## O2Ti-II
r2SCAN meta-GGA results
Wulff-averaged surface energy: 1.10 J m⁻²
fraction of the Wulff shape covered by the predominant {hkl} family: 54 %
flatness of the Wulff polyhedron: 1.09
equilibrium crystal shape (ECS) elongation: 1.07
equilibrium crystal shape (ECS) sphericity Ψ: 0.94
formation energy of a 5 nm nanoparticle: -3.230 eV/atom
experimental value: O2Ti (rutile, P42/mnm): mean surface energy = 2.2 J/m² (surface enthalpy)

## NaGa3Te5 [P213]
r2SCAN+rVV10 results
remark: with most of the surface rearranged
Wulff-averaged surface energy: 0.34 J m⁻²
fraction of the Wulff shape covered by the predominant {hkl} family: 38 %
flatness of the Wulff polyhedron: 1
equilibrium crystal shape (ECS) elongation: 1
equilibrium crystal shape (ECS) sphericity Ψ: 0.96
formation energy of a 5 nm nanoparticle: -0.447 eV/atom

## AgB10CdHf4Mg2Na2 [P3m1, #156]
r2SCAN meta-GGA results
Wulff-averaged surface energy: 0.87 J m⁻²
fraction of the Wulff shape covered by the predominant {hkl} family: 69 %
flatness of the Wulff polyhedron: 4.97
equilibrium crystal shape (ECS) elongation: 1
formation energy of a 5 nm nanoparticle: -0.510 eV/atom

## LaO2Y [Pnma, #62]
DFT (PBEsol) results
Wulff-averaged surface energy: 0.83 J m⁻²
fraction of the Wulff shape covered by the predominant {hkl} family: 30 %
flatness of the Wulff polyhedron: 1.06
equilibrium crystal shape (ECS) elongation: 1.02
equilibrium crystal shape (ECS) sphericity Ψ: 0.93
formation energy of a 5 nm nanoparticle: -2.745 eV/atom